With DFT-HSE06, we obtain for a near-interface oxygen vacancy at SiO₂/4H-SiC(112̄0) (4.7 Å from interface 2 in a-SiO₂, coordinated by 2 Si) (remark: one site in one model; a metastable level; this method missed its lab check) an E(+1/0) − EV in terms of the 4H-SiC valence band edge of 0.06 eV, a +1/0 defect level measured down from the conduction-band bottom of 4H-SiC of 3.07 eV, a (+1/0) charge transition level above the VBM of amorphous SiO₂ of 2.27 eV and a conduction band minimum of amorphous SiO₂ minus the (+1/0) charge transition level of 5.20 eV.